Calculated properties

According to DFT (r2SCAN), PaNi (space group #227) has a density of 14.24 g/cm³, an energy above competing phases of 174 meV/atom, a cohesive energy of 5.66 eV/atom and a states at Fermi level of 1.55 per eV per atom. Experimentally, PdS2 (Pbca) has a density of 4.75 g/cm³. According to r²SCAN+rVV10, 1T-PdS2 has a density of 5.38 g/cm³, an energy above competing phases of 93 meV/atom, a cohesive energy of 3.78 eV/atom and a states at Fermi level of 0.26 per eV per atom. According to r²SCAN+rVV10, CsAg3HgTe3 (space group Cmme) has a density of 7.21 g/cm³, an energy above competing phases of 46 meV/atom and a cohesive energy of 2.67 eV/atom. Experiment gives FeMoO4 (β (MnMoO4 type, monoclinic), C2/m) a density of 4.368 g/cm³ (X-ray density). According to DFT (r2SCAN), wolframite-type FeMoO4 has a density of 5.58 g/cm³, an energy above competing phases of 19 meV/atom, a cohesive energy of 5.52 eV/atom and a states at Fermi level of 0.40 per eV per atom. Experimentally, Li2PdO2 (Immm) has a density of 4.85 g/cm³ (Li2CuO2 type, single crystal, X-ray density, single-crystal X-ray diffraction). According to DFT (r2SCAN), Li2PdO2 (space group #71) has a density of 4.91 g/cm³, an energy above competing phases of -37 meV/atom and a cohesive energy of 4.08 eV/atom. At the DFT (r2SCAN) level, Hf3NiCu2Ga3 (space group #189) shows a density of 11.04 g/cm³, an energy above competing phases of -4 meV/atom, a cohesive energy of 4.98 eV/atom and a states at Fermi level of 0.32 per eV per atom. At the DFT (r2SCAN) level, Cs2YSb2 (space group Immm) shows a density of 3.88 g/cm³, an energy above competing phases of 168 meV/atom and a cohesive energy of 2.86 eV/atom. According to DFT (r2SCAN), TaPtSi (space group #189) has a density of 14.78 g/cm³, an energy above competing phases of 50 meV/atom, a cohesive energy of 6.81 eV/atom and a states at Fermi level of 0.52 per eV per atom. At the r²SCANh level, Ba4Fe3TiO12 (space group #8) shows a density of 6.31 g/cm³. At the DFT (PBE) level, K3Bi4As3 (space group #147) shows a density of 4.46 g/cm³, an energy above competing phases of 98 meV/atom and a cohesive energy of 2.38 eV/atom. According to DFT (r2SCAN), WNi (space group #141) has a density of 15.11 g/cm³, an energy above competing phases of 280 meV/atom, a cohesive energy of 6.08 eV/atom and a states at Fermi level of 0.96 per eV per atom. At the r²SCAN+U level, Li2NiF6 (space group P42/mnm) shows a density of 3.50 g/cm³ and an energy above competing phases of 9 meV/atom.